Computed values

r²SCAN+SOC gives a Zr atom occupying a Ta lattice site (ZrTa) in tetragonal TaRuPd2 in P4/mmm, tetragonal (substitution level 1/8) a density of states within about 0.4 eV of the Fermi level of 0.665 states/eV per atom. r2SCAN predicts that a neutral vacancy on the Mn sublattice (VMn) in trigonal Mn2ZnO6 in P-31m, trigonal (27-atom supercell) has a density of states within about 0.4 eV of the Fermi level of 0.312 states/eV per atom, a spin polarisation near the Fermi level of 99.05 %, a net spin moment of the cell of 5 μB and a largest spin moment on one atom of 2.364 μB. LDA predicts that a neutral vacancy on the Pt sublattice (VPt) in orthorhombic MgScPt in Pnma, orthorhombic (24-atom supercell) has a density of states within about 0.4 eV of the Fermi level of 0.746 states/eV per atom. r2SCAN predicts that a neutral P vacancy (next to 1 Au, 1 P and 2 Pd) in Pd3AuP8 in R-3 (24-atom cell) has a density of states within about 0.4 eV of the Fermi level of 0.283 states/eV per atom. HSE12 gives tetragonal Ba2Zn4AlSn3 in P-4m2, tetragonal a density of states within about 0.4 eV of the Fermi level of 0.233 states/eV per atom. r²SCAN+rVV10 predicts that monoclinic TiCr2S6 in C2/m, monoclinic has a density of states within about 0.4 eV of the Fermi level of 0.439 states/eV per atom, a spin polarisation near the Fermi level of 56.03 % and a largest spin moment on one atom of 2.716 μB. optB88-vdW predicts that Br substituting for Te in Pd2Te3 in R-3c (1 in 18) has a density of states within about 0.4 eV of the Fermi level of 0.530 states/eV per atom. r2SCAN gives MoRuAl in I4mm a density of states within about 0.4 eV of the Fermi level of 0.478 states/eV per atom.